O$_{6}$Sc$_{2}$W in P4$_{2}$/mnm / r2SCAN / calculated energy band gap: 2.91 eV
Cd$_{2}$OS in I$\bar{4}$2d / HSE06 with spin-orbit coupling / calculated energy band gap: 1.32 eV
NH4GaF4 in I4/mcm / DD-r2SCANH with spin-orbit coupling / calculated energy band gap: 11.36 eV
trigonal V4SrRaN8 in P-31m, #162 / HSE06 / calculated energy band gap: 2.22 eV
KLaNaNbO$_{5}$ in P4/nmm / DD-r2SCANH with spin-orbit coupling / calculated energy band gap: 6.42 eV
La2W2O9 in P-1 / G0W0 with spin-orbit coupling / calculated energy band gap: 4.85 eV
BaAu2Ga2 in Pnma / HSE06 / calculated energy band gap: 0.00 eV
GeN$_{2}$Ti$_{4}$ in Cmcm / HSE06 / calculated energy band gap: 0.00 eV
CuGa$_{2}$LiS$_{4}$ in I$\bar{4}$ / HSE06+D3 / calculated energy band gap: 3.18 eV
o'-O$_{5}$P$_{2}$ in Pnma / an optimally tuned hybrid / calculated energy band gap: 9.71 eV; vs expt.: O5P2 (amorphous): optical gap = 8.6 eV (UV absorption edge)
Al$_{2}$Re in Fddd / r2SCAN / calculated energy band gap: 0.00 eV
Ba$_{4}$In$_{3}$Pd in Pmm2 / r2SCAN / calculated energy band gap: 0.00 eV
CrO$_{6}$PdSb in P4$_{2}$nm / HSE06 / calculated energy band gap: 2.09 eV
CsGaO2 in I-42d / r2SCAN / calculated energy band gap: 3.87 eV
rhombohedral perovskite GaLaO$_{3}$ / r2SCAN / calculated energy band gap: 4.44 eV; vs expt.: GaLaO3 (orthorhombic perovskite, Pnma): band gap = 4.4 eV
Ga$_{2}$Se$_{4}$Sr in Cccm / HSE06 / calculated energy band gap: 2.78 eV